DFT results

Crystal & Symmetry & Functional & DOS within ~0.2 eV of E$_F$ [states/eV per atom] \\
\hline
NbCrC & P4/nmm & DFT-r2SCAN & 0.535 \\